formula & symmetry & functional & result \\
\hline
InGa3Al3Sb7 & R3m, No. 160 & PET-OMAD-S (machine-learned potential) & elastic constant C44 22.49 GPa; Poisson's ratio (Hill average) 0.270; Vickers hardness (empirical estimate) 3.871 GPa; longitudinal speed of sound in a polycrystal 4.019 km/s; transverse speed of sound in a polycrystal 2.256 km/s; elastic Debye temperature 241.6 K \\
TiPdNi2Ge2 & P4mm, No. 99 & PET-OMat-S (machine-learned potential) & elastic constant C44 49.04 GPa; Poisson's ratio (Hill average) 0.354; longitudinal speed of sound in a polycrystal 5.149 km/s; transverse speed of sound in a polycrystal 2.446 km/s; elastic Debye temperature 338.8 K \\